{"compound": "NaAlTeS", "space_group": "Cc", "method": "r2SCAN+rVV10", "absolute value of the nuclear quadrupole coupling constant of aluminum [MHz]": 5.78, "highest zero-field quadrupole resonance frequency of the Al nuclei [MHz]": 1.72, "Te-site Vzz [×10²¹ V/m²]": 23.8, "tellurium electric field gradient (EFG) asymmetry parameter": 0.88, "S-site Vzz [×10²¹ V/m²]": 6.05, "sulfur electric field gradient (EFG) asymmetry parameter": 0.87}
{"compound": "Ca₂YbCu₂O₄Cl₂", "space_group": "I4/mmm", "method": "r2SCAN+U", "absolute value of the nuclear quadrupole coupling constant of copper [MHz]": 15.6, "highest zero-field quadrupole resonance frequency of the Cu nuclei [MHz]": 7.79, "O-site Vzz [×10²¹ V/m²]": 7.25, "oxygen electric field gradient (EFG) asymmetry parameter": 0.16, "absolute value of the nuclear quadrupole coupling constant of oxygen [MHz]": 4.49, "highest zero-field quadrupole resonance frequency of the O nuclei [MHz]": 1.34}
{"compound": "MnScGaS₄", "space_group": "Pnma", "method": "DFT-r2SCAN", "absolute value of the nuclear quadrupole coupling constant of scandium [MHz]": 6.22, "highest zero-field quadrupole resonance frequency of the Sc nuclei [MHz]": 1.22, "Ga-site Vzz [×10²¹ V/m²]": -3.02, "gallium electric field gradient (EFG) asymmetry parameter": 0.10, "absolute value of the nuclear quadrupole coupling constant of gallium [MHz]": 12.5, "highest zero-field quadrupole resonance frequency of the Ga nuclei [MHz]": 6.25}
{"compound": "CsBrO₄", "space_group": "I4₁/amd", "method": "DFT-r2SCAN", "absolute value of the nuclear quadrupole coupling constant of bromine [MHz]": 4.60, "highest zero-field quadrupole resonance frequency of the Br nuclei [MHz]": 2.30, "O-site Vzz [×10²¹ V/m²]": 22.3, "oxygen electric field gradient (EFG) asymmetry parameter": 0.02, "absolute value of the nuclear quadrupole coupling constant of oxygen [MHz]": 13.8, "highest zero-field quadrupole resonance frequency of the O nuclei [MHz]": 4.13}
{"compound": "CaCoPt2Si2", "space_group": "Cmmm", "method": "DFT-r2SCAN", "absolute value of the nuclear quadrupole coupling constant of cobalt [MHz]": 38.3, "highest zero-field quadrupole resonance frequency of the Co nuclei [MHz]": 8.17, "Si-site Vzz [×10²¹ V/m²]": -4.29, "silicon electric field gradient (EFG) asymmetry parameter": 0.02}
{"compound": "CsKS", "space_group": "Pnma", "method": "r2SCAN+rVV10", "absolute value of the nuclear quadrupole coupling constant of potassium [MHz]": 1.13, "highest zero-field quadrupole resonance frequency of the K nuclei [MHz]": 0.599, "S-site Vzz [×10²¹ V/m²]": 0.34, "sulfur electric field gradient (EFG) asymmetry parameter": 0.34, "absolute value of the nuclear quadrupole coupling constant of sulfur [MHz]": 0.578, "highest zero-field quadrupole resonance frequency of the S nuclei [MHz]": 0.295}
{"compound": "EuDyCuS3", "space_group": "Pnma", "method": "DFT-r2SCAN", "absolute value of the nuclear quadrupole coupling constant of copper [MHz]": 6.08, "highest zero-field quadrupole resonance frequency of the Cu nuclei [MHz]": 3.14}
{"compound": "V₂Mo₂C₃", "space_group": "C2/m", "method": "DFT-r2SCAN", "absolute value of the nuclear quadrupole coupling constant of molybdenum [MHz]": 2.05, "highest zero-field quadrupole resonance frequency of the Mo nuclei [MHz]": 0.606}
{"compound": "C₁₀H₂₀Br₂GeS₄", "space_group": "P2/c", "method": "r2SCAN+rVV10", "absolute value of the nuclear quadrupole coupling constant of bromine [MHz]": 242, "highest zero-field quadrupole resonance frequency of the Br nuclei [MHz]": 121}
{"compound": "CsZnScSe₃", "space_group": "Cmcm", "method": "r2SCAN+rVV10", "absolute value of the nuclear quadrupole coupling constant of zinc [MHz]": 8.48, "highest zero-field quadrupole resonance frequency of the Zn nuclei [MHz]": 2.52, "Sc-site Vzz [×10²¹ V/m²]": 1.93, "scandium electric field gradient (EFG) asymmetry parameter": 0.05, "absolute value of the nuclear quadrupole coupling constant of scandium [MHz]": 10.3, "highest zero-field quadrupole resonance frequency of the Sc nuclei [MHz]": 2.20}
{"compound": "LiBaIrF6", "space_group": "P312", "method": "DFT-r2SCAN", "absolute value of the nuclear quadrupole coupling constant of barium [MHz]": 75.0, "highest zero-field quadrupole resonance frequency of the Ba nuclei [MHz]": 37.5, "F-site Vzz [×10²¹ V/m²]": 14.0, "fluorine electric field gradient (EFG) asymmetry parameter": 0.16}
{"compound": "La₄ZnAl₂", "space_group": "R3̄m", "method": "DFT-r2SCAN", "absolute value of the nuclear quadrupole coupling constant of aluminum [MHz]": 0.158, "highest zero-field quadrupole resonance frequency of the Al nuclei [MHz]": 0.047}